[DFT (r2SCAN)] vacant O site near the interface of (001)-oriented monoclinic HfO₂ on amorphous SiO₂, 5.9 Å into the monoclinic HfO2 from interface 1, total charge +2, reaction: H in the O vacancy + H on a nearby anion → the vacancy + H2 (remark: one path at one site in one model; the reactants have a lower arrangement; only H's modes are counted, with one too many at the saddle; not checked against measurements): zero-point energy contribution to the forward reaction barrier for hydrogen (¹H) = -0.082 eV, zero-point energy of the transition state minus that of the reactant state, with deuterium = -0.058 eV, zero-point energy correction to the reverse barrier for hydrogen = -0.042 eV, change in reverse barrier height due to zero-point energy, D case = -0.030 eV, ZPE correction to the reaction energy (H) = -0.040 eV, reaction ZPE change, products minus reactants, with D = -0.028 eV
[r2SCAN+rVV10] V_O near the a-SiO₂/1L-MoS₂ interface, 2.5 Å into the amorphous SiO2 from interface 1, total charge 0, reaction: Si-Si + H2O → Si-OH + H-Si (remark: one path at one site in one model; the reactants have a lower arrangement; only H's modes are counted; not checked against measurements): zero-point energy contribution to the forward reaction barrier for hydrogen (¹H) = -0.129 eV, zero-point energy of the transition state minus that of the reactant state, with deuterium = -0.091 eV, zero-point energy correction to the reverse barrier for hydrogen = -0.056 eV, change in reverse barrier height due to zero-point energy, D case = -0.039 eV, ZPE correction to the reaction energy (H) = -0.074 eV, reaction ZPE change, products minus reactants, with D = -0.052 eV
[DFT (r2SCAN)] normal near-interfacial Si-Si bond in a nitrided-SiO₂-on-Si structure ((001) orientation), 1.2 Å into the Si from interface 1, total charge 0, reaction: Si-Si + H2O → Si-OH + H-Si (remark: one path at one site in one model; only H's modes are counted; not checked against measurements): zero-point energy contribution to the forward reaction barrier for hydrogen (¹H) = -0.184 eV, zero-point energy of the transition state minus that of the reactant state, with deuterium = -0.130 eV, zero-point energy correction to the reverse barrier for hydrogen = -0.074 eV, change in reverse barrier height due to zero-point energy, D case = -0.052 eV, ZPE correction to the reaction energy (H) = -0.110 eV, reaction ZPE change, products minus reactants, with D = -0.078 eV
[DFT (r2SCAN)] O-vacancy defect near the interface of an amorphous Al₂O₃ film on amorphous InGa₃Zn₂O₈, 1.3 Å into the amorphous Al2O3 from interface 2, total charge +2, reaction: H in the O vacancy + H on a nearby anion → the vacancy + H2 (remark: one path at one site in one model; the reactants have a lower arrangement; only H's modes are counted, with one too many at the saddle; not checked against measurements): zero-point energy contribution to the forward reaction barrier for hydrogen (¹H) = -0.093 eV, zero-point energy of the transition state minus that of the reactant state, with deuterium = -0.066 eV, zero-point energy correction to the reverse barrier for hydrogen = 0.022 eV, change in reverse barrier height due to zero-point energy, D case = 0.015 eV, ZPE correction to the reaction energy (H) = -0.115 eV, reaction ZPE change, products minus reactants, with D = -0.081 eV